Calculated properties

An O atom (neighbours Ga at 1.92 Å (which has 3 O), Zn at 1.92 Å (4 O), Zn at 2.11 Å (4 O), Zn at 2.16 Å (5 O); 2.72 Å from the defect) at an O vacancy holding one H (charge -1; as H on metal; the missing O was bonded to 1 Ga and 2 Zn; nearest metals Ga at 1.5 Å, Zn at 1.5 Å, Zn at 1.9 Å, Zn at 3.1 Å and Zn at 3.2 Å) in Ga-Zn-O in the amorphous phase (Ga:Zn at. ratio 1:5) was studied in r2SCAN ΔSCF (remark: not checked against measurements; a learned potential made the glass; it may ionize in a larger cell; metals trap two of the electrons, and in HSE06 such forms are almost never as stable as charge +1; without the cell's charged background, about 0.2 eV higher per unit of positive charge), where its EB(O 1s) − ⟨EB(O 1s, defect-free film)⟩ equals -0.42 eV. An O atom (neighbours In at 2.08 Å (which has 4 O), In at 2.09 Å (5 O), In at 2.13 Å (3 O); 2.43 Å from the defect) at an O vacancy (charge 0; the missing O was bonded to 2 In and 1 Ga; nearest metals In at 1.5 Å, Ga at 1.7 Å, Zn at 2.5 Å, In at 2.7 Å and Ga at 3.0 Å) in amorphous InGaZnO₄ with a low mass density of 4.75 g cm⁻³ was studied in HSE06 ΔSCF on r2SCAN geometries (remark: not checked against measurements; a learned potential made the glass; includes a lasting rearrangement of the glass), where its EB(O 1s) − ⟨EB(O 1s, defect-free film)⟩ equals -0.13 eV. An O atom (neighbours Ga at 1.86 Å (which has 5 O), Ga at 1.92 Å (5 O), In at 2.24 Å (5 O)) in In-Ga-O in the amorphous phase (In:Ga at. ratio 3:1) (sample 6, generated by quenching, no defect introduced) was studied in HSE06 ΔSCF on r2SCAN geometries (remark: not checked against measurements; a learned potential made the glass), where its EB(O 1s) − ⟨EB(O 1s, defect-free film)⟩ equals 0.03 eV. Within HSE06 ΔSCF on r2SCAN geometries, an O atom (neighbours Ga at 1.79 Å (which has 4 O), Ga at 1.91 Å (5 O), In at 2.11 Å (5 O), In at 2.51 Å (6 O); 2.61 Å from the defect) at interstitial H (charge -1; as H on metal; nearest metals Ga at 1.6 Å, In at 2.5 Å, Ga at 2.7 Å, Ga at 2.8 Å and In at 3.5 Å) in In-Ga-O in the amorphous phase (In:Ga at. ratio 1:2) (remark: not checked against measurements; a learned potential made the glass; usually not the lowest form at this charge; includes a lasting rearrangement of the glass; without the cell's charged background, about 0.2 eV higher per unit of positive charge) is found to have an EB(O 1s) − ⟨EB(O 1s, defect-free film)⟩ of 0.27 eV. Within LAK ΔSCF on r2SCAN geometries, an O atom (neighbours In at 2.14 Å (which has 5 O), In at 2.14 Å (6 O), In at 2.16 Å (6 O); 2.52 Å from the defect) at interstitial H (charge -1; as H on metal; nearest metals Zn at 1.6 Å, In at 2.2 Å, Zn at 2.4 Å, In at 3.1 Å and Zn at 3.1 Å) in In-Zn-O in the amorphous phase (In:Zn at. ratio 1:2) (remark: not checked against measurements; a learned potential made the glass; usually not the lowest form at this charge; without the cell's charged background, about 0.2 eV higher per unit of positive charge) is found to have an EB(O 1s) − ⟨EB(O 1s, defect-free film)⟩ of -0.68 eV. A complex of a F-for-O substitution and a Ga-for-Ge substitution in rutile germania [#136] (charge 0, atom: O with 2 Ge at 1.86 Å and 1 Ga at 1.93 Å, 1.9 Å from the defect) was studied in HSE06 ΔSCF on r2SCAN geometries (remark: such values missed their lab check), where its EB(O 1s) − EB(O 1s, perfect crystal) equals -0.44 eV. Within HSE06 ΔSCF, an O atom (bonded to 1 Si at 1.64 Å and 2 In at 2.13 to 2.34 Å; 2.8 Å from the defect's centre; 0.1 Å into the amorphous SiO2 from the interface) at an O vacancy with added NH (charge 0; 1.6 Å into the amorphous InGaZnO4 from the interface) in a stack of non-crystalline SiO₂ layer over a non-crystalline InGaZnO₄ underlayer (remark: atoms' shifts narrowly missed their lab check; one small model of the interface; includes this model's interface dipole) is found to have an O 1s binding energy shift relative to the average inside the defect-free amorphous InGaZnO₄ of 0.97 eV. An O atom (bonded to 1 Ga at 1.80 Å and 2 Zn at 1.91 to 2.00 Å; 0.8 Å from the defect's centre; 2.6 Å into the amorphous InGaZn4O7 from the interface) at an O vacancy (charge +2; 2.0 Å into the amorphous InGaZn4O7 from the interface) in a stack of non-crystalline HfO₂ layer over a non-crystalline InGaZn₄O₇ underlayer was studied in HSE06 ΔSCF (remark: atoms' shifts narrowly missed their lab check; one small model of the interface; includes a wider rearrangement of the stack; atoms move off their sites), where its O 1s binding energy shift relative to the average inside the defect-free amorphous InGaZn₄O₇ equals 0.71 eV. Within LAK ΔSCF on r2SCAN geometries, the O atom (of those within 4 Å) whose 1s level changes most at an O vacancy (charge 0) in amorphous In-Ga-Zn oxide (In:Ga:Zn = 5:1:6) (remark: not checked against measurements; a learned potential made the glass; some sites may ionize in a larger cell; some sites include a lasting rearrangement of the glass) is found to have a mean O 1s binding-energy shift of the 5 sites coordinated by 1 In and 3 Zn, referenced to the mean for O in the defect-free film of 0.06 eV. Within r2SCAN ΔSCF, a complex of a Hf-for-La substitution and an O-site vacancy in hexagonal lanthana (charge +1, on the O site with 6 La at 2.73 Å, atom: O with 1 Hf at 2.20 Å, 4 La at 2.67 to 2.79 Å and 2 O at 2.75 to 2.78 Å, 2.2 Å from the defect) (remark: such values missed their lab check) is found to have an oxygen 1s core-electron binding energy minus its value at the same site in the defect-free lattice of 0.28 eV, an O 1s core-level shift with respect to the site-averaged pristine bulk value of 0.01 eV, an O 1s BE shift due to initial-state effects, relative to the same lattice site in the pristine bulk of 0.25 eV and a final-state contribution to the O 1s core-level shift relative to the same site in the perfect crystal of 0.03 eV. A complex of a Be-for-Ga substitution and a Zr-for-Ga substitution in monoclinic gallium(III) oxide (charge 0, on the Ga site with 4 O at 1.84 to 1.87 Å and the Ga site with 6 O at 1.94 to 2.08 Å, atom: O with 1 Be at 1.74 Å, 1 Ga at 1.97 Å and 1 Zr at 1.97 Å, 1.7 Å from the defect) was studied in r2SCAN ΔSCF (remark: such values missed their lab check), where its oxygen 1s core-electron binding energy minus its value at the same site in the defect-free lattice equals -0.29 eV, its O 1s core-level shift with respect to the site-averaged pristine bulk value equals -0.51 eV, its O 1s BE shift due to initial-state effects, relative to the same lattice site in the pristine bulk equals -0.23 eV and its final-state contribution to the O 1s core-level shift relative to the same site in the perfect crystal equals -0.06 eV. An O atom (bonded to C and Si; one of 2 alike) of intact adsorbed SiPh(OMe)3 on dried amorphous SiO2, with strained, exposed Si and 1.4 free OH per nm² (coverage 0.69 per nm²) was studied in HSE06 ΔSCF on r2SCAN+rVV10 geometries (remark: not checked against measurements; one small patch, and a learned potential made the glass; the surface is metastable, as it has a lower form; at best metastable, as a reacted form is lower), where its core-level O 1s binding-energy shift (relative to O bonded to C and Si in gaseous SiPh(OMe)3) equals 1.04 eV.